Calculated properties

crystal  space group  system  method  result
Rh2Pt9Zn  P4/mmm, #123  -  r²SCAN  mean atomic spin moment of rhodium including its induced spin density 1.21 μ_B
YAu2(SO4)4  C2/m, #12  -  r²SCAN  absolute difference between majority- and minority-spin VBM energies 1.52 eV; width of the fully spin-polarized energy window above the CBM 0.00 eV
Pa3WN7  C2221, #20  -  r²SCAN  cell volume per atom 13.6 Å^3/atom
SrAuGa  Imm2, #44  -  r²SCAN  Au 5d PDOS per atom integrated over occupied states 9.7; occupied Au 5d band centre relative to EF -4.62 eV; Ga 4s PDOS per atom integrated over occupied states 1.5; occupied Ga 4s band centre relative to EF -5.99 eV; Ga 4p PDOS per atom integrated over occupied states 2.7; occupied Ga 4p band centre relative to EF -2.05 eV
ZrRhPdGa  I-4m2, #119  -  r²SCAN  principal EFG component Vzz at the Zr site -0.80 ×10²¹ V/m²; quadrupole asymmetry parameter for zirconium 0.00; Zr quadrupolar coupling magnitude 3.40 MHz; highest ν_NQR(Zr) 1.02 MHz; principal EFG component Vzz at the Rh site -4.71 ×10²¹ V/m²; quadrupole asymmetry parameter for rhodium 0.00
CaZnSnO4  Imma, #74  119Sn Mössbauer parameters  r²SCAN  Sn IS vs. CaSnO3 or SnO2 0.23 mm/s; Sn quadrupole splitting 0.92 mm/s; principal EFG component Vzz at the Sn site -9.92 ×10²¹ V/m²; quadrupole asymmetry parameter for tin 0.85
Rb4SiO4  P-1  -  r²SCAN  mh* (8° from a) 4.0 mₑ; valence-band hole effective mass at an angle of 12° to the reciprocal axis c* 45 mₑ
Ca2YPt3  Cmmm, #65  -  r²SCAN  formation enthalpy -1.08 eV per atom